Q: What does r²SCAN give for monoclinic (P21/c) ZrO2 with La on 12.5% of the cation sites and compensating vacancies on 3.12% of the O sites (clamped to the polar phase's (111) plane at +2% biaxial strain, in its own lowest orientation, one quasi-random Zr28La4O62 cell) (remark: not checked against measurements)?
A: The pseudocubic lattice parameter, shortest axis is 5.097 Å, the intermediate pseudocubic lattice parameter is 5.226 Å and the longest pseudocubic lattice constant is 5.392 Å.

Q: What does r2SCAN+rVV10 give for antipolar o-HfO2 (Pbca) with Ce substituted at 6.25% of the cation sites (on a (111) polar-phase template at +3% epitaxial strain, in its own energetically favored orientation, one Hf30Ce2O64 quasirandom configuration) (remark: not checked against measurements)?
A: The pseudocubic lattice parameter, shortest axis is 5.102 Å, the intermediate pseudocubic lattice parameter is 5.129 Å and the longest pseudocubic lattice constant is 5.301 Å.

Task: estimate the GGA-PBEsol result for Pbcn-phase Hf0.5Zr0.5O2 with Cd substituting 3.12% of the cations, compensated by O vacancies at 1.56% of O sites (unstressed, disorder represented by a single Zr16Hf15CdO63 quasirandom cell) (remark: not checked against measurements).
Answer: pseudocubic lattice parameter, shortest axis 4.964 Å, intermediate pseudocubic lattice parameter 5.201 Å and longest pseudocubic lattice constant 5.686 Å

Q: What does GGA-PBEsol give for polar orthorhombic (Pca21) ZrO2 with Sr on 3.12% of the cation sites and compensating vacancies on 1.56% of the O sites (clamped to the polar phase's (111) plane at -1% biaxial strain, in its own lowest orientation, one quasi-random Zr31SrO63 cell) (remark: not checked against measurements)?
A: The pseudocubic lattice parameter, shortest axis is 5.038 Å, the intermediate pseudocubic lattice parameter is 5.078 Å and the longest pseudocubic lattice constant is 5.244 Å.

Q: What does r²SCAN give for Ca-doped tetragonal (P42/nmc) HfO2 with Ca on 6.25% of cation sites and compensating vacancies on 3.12% of O sites (on a (001) polar-phase template at +2% epitaxial strain, in its own energetically favored orientation, one Hf30Ca2O62 quasirandom configuration) (remark: not checked against measurements; the tetragonal cell is distorted, and is tetragonal only on average)?
A: The pseudocubic lattice parameter, shortest axis is 5.044 Å, the intermediate pseudocubic lattice parameter is 5.135 Å and the longest pseudocubic lattice constant is 5.362 Å.

Task: estimate the GGA-PBEsol result for Pbcn-phase HfO2 with Ti substituting 9.38% of the cations (unstressed, disorder represented by a single Hf29Ti3O64 quasirandom cell) (remark: not checked against measurements).
Answer: pseudocubic lattice parameter, shortest axis 4.876 Å, intermediate pseudocubic lattice parameter 5.165 Å and longest pseudocubic lattice constant 5.689 Å

Task: estimate the r²SCAN result for La-doped tetragonal (P42/nmc) ZrO2 with La on 6.25% of cation sites and compensating vacancies on 1.56% of O sites (on a (111) polar-phase template at -1% epitaxial strain, in its own energetically favored orientation, one Zr30La2O63 quasirandom configuration) (remark: not checked against measurements; the tetragonal cell is distorted, and is tetragonal only on average).
Answer: pseudocubic lattice parameter, shortest axis 5.131 Å, intermediate pseudocubic lattice parameter 5.136 Å and longest pseudocubic lattice constant 5.256 Å

Task: estimate the GGA-PBEsol result for non-polar orthorhombic (Pbcn) HfO2 with Ti on 6.25% of the cation sites (stress-free, one quasi-random Hf30Ti2O64 cell) (remark: not checked against measurements).
Answer: pseudocubic lattice parameter, shortest axis 4.885 Å, intermediate pseudocubic lattice parameter 5.177 Å and longest pseudocubic lattice constant 5.699 Å

Task: estimate the r2SCAN+rVV10 result for Al-doped m-Hf0.5Zr0.5O2 (P21/c), 6.25 cat% Al, with 1.56% compensating O vacancies (on a (111) polar-phase template at +3% epitaxial strain, in its own energetically favored orientation, one Hf15Zr15Al2O63 quasirandom configuration) (remark: not checked against measurements).
Answer: pseudocubic lattice parameter, shortest axis 4.981 Å, intermediate pseudocubic lattice parameter 5.136 Å and longest pseudocubic lattice constant 5.296 Å

Task: estimate the r²SCAN result for antipolar orthorhombic (Pbca) Hf0.5Zr0.5O2 co-doped with 3.12 cat.% Lu and 3.12 cat.% Ta (unstressed, disorder represented by a single Hf15Zr15LuTaO64 quasirandom cell) (remark: not checked against measurements).
Answer: pseudocubic lattice parameter, shortest axis 5.026 Å, intermediate pseudocubic lattice parameter 5.082 Å and longest pseudocubic lattice constant 5.249 Å

Task: estimate the HSE result for monoclinic (P21/c) ZrO2 with Al on 3.12% of the cation sites, Sc on 3.12% of the cation sites and compensating vacancies on 1.56% of the O sites (stress-free, one quasi-random Zr30AlScO63 cell) (remark: not checked against measurements).
Answer: pseudocubic lattice parameter, shortest axis 5.149 Å, intermediate pseudocubic lattice parameter 5.185 Å and longest pseudocubic lattice constant 5.300 Å

Q: What does DFT-LDA give for tetragonal (P42/nmc) HfO2 with Lu on 12.5% of the cation sites and Nb on 12.5% of the cation sites (stress-free, one quasi-random Hf24Lu4Nb4O64 cell) (remark: not checked against measurements)?
A: The pseudocubic lattice parameter, shortest axis is 5.021 Å, the intermediate pseudocubic lattice parameter is 5.038 Å and the longest pseudocubic lattice constant is 5.096 Å.

Q: What does r²SCAN give for the antipolar Pbca phase of HfO2 with Mg substituted on 3.12% of the cation sites and 1.56% of the O sites vacant for charge compensation (on a (111) polar-phase template at 0% epitaxial strain, in its own energetically favored orientation, one Hf31MgO63 quasirandom configuration) (remark: not checked against measurements)?
A: The pseudocubic lattice parameter, shortest axis is 5.016 Å, the intermediate pseudocubic lattice parameter is 5.071 Å and the longest pseudocubic lattice constant is 5.237 Å.

Task: estimate the HSE result for In-doped m-ZrO2 (P21/c), 12.5 cat% In, with 3.12% compensating O vacancies (unstressed, disorder represented by a single Zr28In4O62 quasirandom cell) (remark: not checked against measurements).
Answer: pseudocubic lattice parameter, shortest axis 5.177 Å, intermediate pseudocubic lattice parameter 5.189 Å and longest pseudocubic lattice constant 5.340 Å

Task: estimate the HSE result for tetragonal P42/nmc HfO2 with Ge substituting 25% of the cations (unstressed, disorder represented by a single Hf24Ge8O64 quasirandom cell) (remark: not checked against measurements; the tetragonal cell is distorted, and is tetragonal only on average).
Answer: pseudocubic lattice parameter, shortest axis 4.947 Å, intermediate pseudocubic lattice parameter 5.015 Å and longest pseudocubic lattice constant 5.304 Å

Q: What does r2SCAN+rVV10 give for tetragonal (P42/nmc) Hf0.5Zr0.5O2 with Er on 6.25% of the cation sites and compensating vacancies on 1.56% of the O sites (stress-free, one quasi-random Hf15Zr15Er2O63 cell) (remark: not checked against measurements)?
A: The pseudocubic lattice parameter, shortest axis is 5.078 Å, the intermediate pseudocubic lattice parameter is 5.086 Å and the longest pseudocubic lattice constant is 5.165 Å.

Q: What does GGA-PBEsol give for Ti-doped polar orthorhombic Hf0.5Zr0.5O2 (Pca2₁) with Ti on 6.25% of cation sites (on a (111) polar-phase template at +2% epitaxial strain, in its own energetically favored orientation, one Hf15Zr15Ti2O64 quasirandom configuration) (remark: not checked against measurements)?
A: The pseudocubic lattice parameter, shortest axis is 5.051 Å, the intermediate pseudocubic lattice parameter is 5.070 Å and the longest pseudocubic lattice constant is 5.295 Å.

Q: What does DFT-LDA give for Y-doped tetragonal (P42/nmc) Hf0.5Zr0.5O2 with Y on 6.25% of cation sites and compensating vacancies on 1.56% of O sites (on a (001) polar-phase template at +1% epitaxial strain, in its own energetically favored orientation, one Hf15Zr15Y2O63 quasirandom configuration) (remark: not checked against measurements; the tetragonal cell is distorted, and is tetragonal only on average)?
A: The pseudocubic lattice parameter, shortest axis is 5.023 Å, the intermediate pseudocubic lattice parameter is 5.062 Å and the longest pseudocubic lattice constant is 5.259 Å.

Q: What does r²SCAN give for Eu-doped tetragonal (P42/nmc) HfO2 with Eu on 6.25% of cation sites and compensating vacancies on 1.56% of O sites (unstressed, disorder represented by a single Hf30Eu2O63 quasirandom cell) (remark: not checked against measurements; the tetragonal cell is distorted, and is tetragonal only on average)?
A: The pseudocubic lattice parameter, shortest axis is 5.100 Å, the intermediate pseudocubic lattice parameter is 5.112 Å and the longest pseudocubic lattice constant is 5.186 Å.

Q: What does GGA-PBEsol give for the antipolar Pbca phase of Hf0.5Zr0.5O2 with Sc substituted on 6.25% of the cation sites and 1.56% of the O sites vacant for charge compensation (on a (111) polar-phase template at +2% epitaxial strain, in its own energetically favored orientation, one Hf15Zr15Sc2O63 quasirandom configuration) (remark: not checked against measurements)?
A: The pseudocubic lattice parameter, shortest axis is 5.055 Å, the intermediate pseudocubic lattice parameter is 5.114 Å and the longest pseudocubic lattice constant is 5.262 Å.

Task: estimate the r2SCAN+rVV10 result for Ca-substituted polar orthorhombic ZrO2 with Ca on 3.12% of cation sites and 1.56% of the O sites vacant to compensate it (on a (001) polar-phase template at +1% epitaxial strain, in its own energetically favored orientation, one Zr31CaO63 quasirandom configuration) (remark: not checked against measurements).
Answer: pseudocubic lattice parameter, shortest axis 5.042 Å, intermediate pseudocubic lattice parameter 5.115 Å and longest pseudocubic lattice constant 5.326 Å

Task: estimate the r²SCAN result for the antipolar Pbca phase of ZrO2 with Ga substituted on 6.25% of the cation sites and 1.56% of the O sites vacant for charge compensation (unstressed, disorder represented by a single Zr30Ga2O63 quasirandom cell) (remark: not checked against measurements).
Answer: pseudocubic lattice parameter, shortest axis 5.037 Å, intermediate pseudocubic lattice parameter 5.098 Å and longest pseudocubic lattice constant 5.248 Å

Q: What does r2SCAN+rVV10 give for ZrO2 with the monoclinic P21/c crystal structure (coherent with the (001) plane of the polar phase at -2% biaxial strain, in its own most stable orientation) (remark: not checked against measurements)?
A: The pseudocubic lattice parameter, shortest axis is 4.960 Å, the intermediate pseudocubic lattice parameter is 5.165 Å and the longest pseudocubic lattice constant is 5.359 Å.

Task: estimate the DFT-LDA result for Ca-doped tetragonal (P42/nmc) HfO2 with Ca on 3.12% of cation sites and compensating vacancies on 1.56% of O sites (on a (111) polar-phase template at -1% epitaxial strain, in its own energetically favored orientation, one Hf31CaO63 quasirandom configuration) (remark: not checked against measurements; the tetragonal cell is distorted, and is tetragonal only on average).
Answer: pseudocubic lattice parameter, shortest axis 5.018 Å, intermediate pseudocubic lattice parameter 5.020 Å and longest pseudocubic lattice constant 5.104 Å